Calculated properties

We ran HSE06 on BaMgSnS<sub>4</sub> (Fdd2, No. 43) and found that its calculated minimum direct band gap is 3.69 eV, its calculated band gap with SOC is 3.66 eV and its calculated lowest direct energy gap with spin–orbit effects is 3.66 eV. We ran HSE06 on RbMnFeCl5 (C2/c) and found that its calculated minimum direct band gap is 3.59 eV. When KBeScTe<sub>3</sub> (Cmcm, No. 63) is calculated with r2SCAN+rVV10, the calculated lowest direct energy gap with spin–orbit effects is 1.02 eV. When NiInZrS3 (P21/m) is calculated with r2SCAN, the E<sub>form</sub> is -1.1 eV atom⁻¹. We ran r2SCAN+rVV10 on C13H15NO6 (P21) and found that its ΔE<sub>hull</sub> is 263 meV/atom, its cohesion energy is 4.82 eV atom⁻¹ and its ρ is 1.60 g cm⁻³. When double perovskite Cs2NaFeCl6 (Fm-3m) is calculated with r2SCAN+U+rVV10, the magnetic moment is 0.0 μB per atom. When Ba<sub>2</sub>CrAmO<sub>6</sub> (Fm-3m, No. 225) is calculated with r2SCAN+U, the m(Cr) is -2.47 μB, the m(Am) is 3.85 μB and the m(O) is -0.07 μB. When AgTe2S (Cm) is calculated with r2SCAN+rVV10, the average Bader charge of Ag is 0.29 e, the average Bader charge of Te is 0.17 e and the average Bader charge of S is -0.64 e.